Computed values

Formula & Space group & Case & Theory & Remark & ²⁹Si isotropic hyperfine coupling constant [MHz] & Axial spin-dipolar term b of the ²⁹Si A-tensor (A∥ = a_iso + 2b) [MHz] \\
\hline
β-Si3N4 & P63/m & Hf on Si's site next to Si on N's site, charge 0, spin 1/2, on the N site with 3 Si at a mean 1.74 Å, about C1 symmetry, nucleus: Si with 3 N at 1.74 to 1.76 Å and 1 Si at 2.35 Å, 2.35 Å from the atom with the most spin & DD-PBE0 on HSE06 geometries & the isotropic part lacks core polarization & 17.4 & 1.46 \\